{"compound": "a-InGaZnO₄", "system": "O atom (bonded to 2 In and 2 Ga; 3.03 Å from the defect) at an O vacancy holding two H (charge 0; as two H on metals; the missing O was bonded to 2 In, 1 Ga and 1 Zn; nearest metals Ga at 2.1 Å, In at 2.2 Å, Zn at 2.3 Å, In at 2.5 Å and Zn at 3.2 Å)", "method": "HSE06 on r²SCAN geometries", "remark": "such values missed their lab check; a learned potential made the glass", "quadrupole coupling C_Q of ¹⁷O [MHz]": -2.39}